Simulation summary

## CoAuInBi(010) [Pmn2<sub>1</sub>, orthorhombic], 7.1 Å thick film
PBEsol results
surface energy: 0.99 J/m2